{"formula": "InGaZnO4 (amorphous)", "case": "Ga atom (bonded to 4 O; 3.52 Å from the defect) at an O vacancy holding one H (charge +1; as H on metal; the missing O was bonded to 3 In and 1 Zn; nearest metals Zn at 1.9 Å, In at 2.0 Å, In at 2.4 Å, In at 2.4 Å and Ga at 3.5 Å)", "xc": "LAK on r2SCAN geometries", "remark": "such values missed their lab check; a learned potential made the glass", "quadrupole interaction constant C_Q of the ⁷¹Ga nucleus [MHz]": -9.7}